With rev-vdW-DF2 on r2SCAN+rVV10 geometries, we obtain for the reaction Si-O + H2 → Si-H + H-O of one molecule with one Si-O bond in amorphous HfSiO4 (at one 1.61 Å bond picked as typical, with the attacked Si bonded to 4 O, and the leaving O to 2 Si at an angle of 136° to the bond) (remark: not checked against measurements; a learned potential made the glass; the search is unsure in glasses with a metal) a pre-reaction complex (PRC) formation energy from the free gas molecule and the empty glass host of -0.01 eV. With DFT-r2SCAN, we obtain for ZrO2:Sc (6.25 cat%) in the monoclinic P21/c phase with compensating V_O on 1.56% of sites (0 GPa, Zr30Sc2O63 quasirandom supercell, single configuration) (remark: not checked against measurements) a one third of the trace of the optical dielectric tensor of 4.80. With DFT-HSE06, we obtain for interstitial O in amorphous In-Zn-O with an In/Zn atomic ratio of 1/3 (at a site where it rests at charge 0 as a peroxide ion, with O bonded to Zn at 2.00 Å, Zn at 2.08 Å, Zn at 2.22 Å, and O bonded to Zn at 2.04 Å, In at 2.13 Å, Zn at 2.13 Å) (remark: a learned potential made the glass; not checked against measurements, and a related check on crystals missed; the RPA puts such levels lower in energy; one site in one model) a (0/2-) level's depth below the conduction band minimum of 0.57 eV. With HISS, we obtain for Ag substituting for Si in beta-silicon nitride (P6_3/m, no. 176) (total magnetic moment 1 μB for q = -2 and 0 μB for q = -3) (remark: this method missed its lab check) a (2-/3-) level relative to the valence band maximum of 3.64 eV and a (2-/3-) level's depth below the conduction band minimum of 2.98 eV. Calculations on a free-standing 2.04 nm diameter [110] nanowire of Ag (Fm-3m) (55 atoms per repeat, 300 K, current along the wire) with DFT-r2SCAN (remark: not checked against measurements; the k-mesh may miscount a channel) yield a ballistic conductance of 37.6 G₀, a Sharvin conductance per unit area of 0.889 ×10¹⁵ S/m², a ballistic conductance per area normalized to the bulk value of 0.980 and a σ/σ_bulk in the constant relaxation time approximation with τ = τ_bulk of 0.885. Calculations on a Ga atom (with a share of the trapped electrons; neighbours O at 1.91, 1.95, 1.95 and 2.03 Å; nearest metal Ga at 2.77 Å; 1.9 Å from the defect) at an O vacancy (charge 0; the missing O was bonded to 2 In and 2 Ga; nearest metals Ga at 1.5 Å, Ga at 1.9 Å, In at 2.4 Å, In at 2.5 Å and Zn at 3.5 Å) in amorphous indium gallium zinc oxide with an atomic ratio of In:Ga:Zn = 4:2:3 with DFT-r2SCAN (remark: not checked against measurements; a learned potential made the glass; it may ionize in a larger cell; with the core hole its sign may differ) yield an initial-state gallium 1s core-electron binding energy minus its mean value in the film without defects of 0.35 eV and a change in the atom's initial-state Ga 1s binding energy on introducing the defect of 0.08 eV. Calculations on the Rh(111) surface reaction H* + ZnF* → HF* + Zn* with harmonic transition-state theory on RPBE//rev-vdW-DF2 (remark: the saddle is only one stage's, and another may be higher; DFT didn't follow the whole path) yield a log10 of the site-normalized forward rate constant in s⁻¹ at unit coverages, 200 °C of 2.2, a log10 of the site-normalized forward rate constant in s⁻¹ at unit coverages, 300 °C of 4.0, a log10 of the site-normalized forward rate constant in s⁻¹ at unit coverages, 400 °C of 5.3 and a log10 of the site-normalized backward rate constant in s⁻¹ at unit coverages, 300 °C of 10.4. With r2SCAN with HSE06 band edges + a polaron self-interaction correction, we obtain for Na substituting for Hf in ordered Hf0.5Zr0.5O2 (Cmmm, no. 65) (under the most favourable growth conditions for the dopant, Δμ_Na = -2.29 eV and Δμ_Hf = -9.21 eV relative to the elemental phases) (remark: the host itself is unstable; the chemical potentials are unsure; not checked against measurements) a defect formation energy of the -2 charge state for E_F at the valence band edge of 7.19 eV. Calculations on an isolated pair of neutral F and Pb atoms (lowest electronic state found, spin-unrestricted) with scalar-relativistic r2SCAN yield a N↑ − N↓ at 0.7 Å separation of 1, a N↑ − N↓ at 0.8 Å separation of 1, a N↑ − N↓ at 0.9 Å separation of 3, a N↑ − N↓ at 1 Å separation of 3, a N↑ − N↓ at 1.1 Å separation of 1 and a N↑ − N↓ at 1.2 Å separation of 1. With ωB97M-V/C-PCM//B3LYP-D4, we obtain for the aqueous cleavage of the Si-O bond of SiH2(OH)-OSiH3 (a cluster model of hydrogen silsesquioxane) by HF with H3O⁺ (3 further explicit waters, etchant at 1 mol/L, its parts already together, associative path) (remark: this method missed its lab check; the change with temperature is unreliable) a log10 of the reaction rate per bond in 1/s from the Eyring equation at 80 °C with the preassociated etchant complex at 1 M of 1.7. With r2SCAN with HSE06 band edges, we obtain for Hf substituting for Ga in CuAu-ordered Ga0.5Al0.5As (P-4m2, no. 115) (ordered alloy) (remark: this method missed its lab check) a highest stable charge q of 1 e and a lowest stable charge state q of 0.00 e. Calculations on the gas-phase reaction ReBr3 → ReBr2 + Br with PBE0-D3(BJ) yield a BDE_298 of 262.9 kJ/mol and an entropy of reaction, ΔS_rxn (T = 298 K, P = 1 bar) of 107 J/(mol K). Calculations on missing O atom with H added, near the boundary of amorphous SiO2 on amorphous InGaZnO4 (model 2) (0.5 angstroms inside the SiO2 (amorphous) from interface 2) with DFT-HSE06 (remark: one site in one model) yield a spin-only total magnetic moment of the supercell, charge state +1 of 0.00 μ_B, a distance from the H atom to its nearest bonded neighbor, Si, in the +1 charge state of 1.477 angstrom and a net atomic charge on the H atom from IAO population analysis, charge state +1 of -0.23 e. With DFT-r2SCAN, we obtain for aluminum on Mo sites in the tetragonal MoSi2(110) / Ti-terminated TiN(111) coincidence interface (substitution at the most open Mo site, coverage one solute per 0.71 nm², 4 and 9 surface cells matched, relative rotation 0.1°, TiN strained 0.9% and 0.6%) (remark: not checked against measurements; an idealized interface, with no sites tried inside the TiN) a solute binding energy relative to a substitutional site in bulk MoSi2, negative if bound of -2.45 eV. Calculations on Ga(CH3N5)(OH)(H2O)4²⁺ (aq) (octahedral, singlet, ligand bound by 1 ring N, protonated at ring N; ligand, in any protonation state: 5-aminotetrazolate) with B3LYP-D4/C-PCM with no outer waters yield a Ga–N_ring bond distance of 2.036 angstrom, a gallium–hydroxide bond length of 1.860 angstrom, a d_min(Ga–OH2) of 2.048 angstrom and a d_max(Ga–OH2) of 2.063 angstrom. Calculations on the C-O pair (C(Al)–O(i)) in alpha-aluminum oxide (R-3c, no. 167) (charge +2, spin 1/2, about C1 symmetry, nucleus: Al with 6 O at 1.79 to 2.10 Å, 1.93 Å from the atom with the most spin) with PBEsol on HSE06 geometries yield a ²⁷Al nuclear quadrupole coupling constant (NQCC) of 2.96 MHz and an integrated spin magnetization in the atom's Voronoi volume of -0.004 electrons. With r2SCAN+rVV10 on r2SCAN geometries, we obtain for an extra Ca atom in organosilicate glass (SiCOH) with CH2 as a quarter of its bridges (charge +1, Fermi level at mid-gap, mean over cells' lowest sites) (remark: not checked against measurements; the glass is a bond-switching model) a solution energy relative to bulk Ca of -0.22 eV and a solution energy relative to an isolated Ca atom of -2.45 eV. Calculations on Si-terminated tetragonal MoSi2(112) with one Mo atom 3.1 Å below the surface replaced by Hf with rev-vdW-DF2 (remark: this method missed its lab check on pure metals) yield a substitution energy E_sub (Hf on the Mo site, elemental solid reference states) of 0.70 eV and an energy of the impurity at this site relative to the same kind of site 5.0 Å deep (negative means more stable here) of -0.37 eV. With HSE06 on r2SCAN geometries, we obtain for an O atom (bonded to 2 Ga and 1 Zn; to 1 Ga and 3 Zn without the defect; 2.66 Å from the defect) at interstitial H (charge -1; as H on metal; nearest metals Ga at 1.6 Å, Zn at 1.7 Å, In at 2.9 Å, Zn at 3.0 Å and Zn at 3.5 Å) in amorphous InGaZnO4 (a-InGaZnO4) (remark: such values missed their lab check; a learned potential made the glass; usually not the lowest form at this charge; includes a lasting rearrangement of the glass) a ¹⁷O quadrupolar coupling constant C_Q of 5.73 MHz. With r2SCAN+rVV10, we obtain for polar orthorhombic (Pca21) ZrO2 with La on 3.12% of the cation sites, Al on 3.12% of the cation sites and compensating vacancies on 1.56% of the O sites (stress-free, one quasi-random Zr30LaAlO63 cell, single domain, axis 1 the long one and 3 along the polarization as counted from fluorite) (remark: not checked against measurements) an elastic constant C11 of 351 GPa, an elastic constant C22 of 338 GPa, an elastic constant C33 of 331 GPa, an elastic constant C23 of 106 GPa, an elastic constant C13 of 99 GPa and an elastic constant C12 of 132 GPa. With rev-vdW-DF2, we obtain for an ordered monolayer of the alkyne C14H26 (R-C≡CH → RCC* + ½ H2, R = dodecyl) on bare (111)-oriented copper surface (molecules packed at 4.55 per nm², 1 to a cell) (remark: this kind of calculation missed its lab check; such changes were mostly too negative) a ΔWF upon coating of -2.02 eV. With RPBE//rev-vdW-DF2, we obtain for the reaction Si3H8* → SiH3SiHSiH3* + H* on Si-terminated PtSi(011) (axes b < a < c) (remark: not checked against measurements) a reaction energy at infinite separation of the adsorbed species of -1.44 eV. With ωB97M-V without VV10//ωB97X-D3(BJ), we obtain for gaseous NbF4(NHMe) (name: tetrafluoro(methylamido)niobium) a permanent dipole moment of 3.10 D. Calculations on Zr in an interstitial position in diamond cubic silicon (Fd-3m, no. 227) (charge +2, spin 1, about C3v symmetry, nucleus: Si with 4 Si at 2.35 Å, 6.12 Å from the atom with the most spin, mean of 6 alike) with DD-PBE0 on HSE06 geometries (remark: the isotropic part lacks core polarization) yield a ²⁹Si isotropic hyperfine coupling constant of -3.83 MHz and an anisotropic ²⁹Si hyperfine constant b (A∥ = a + 2b) of -0.41 MHz.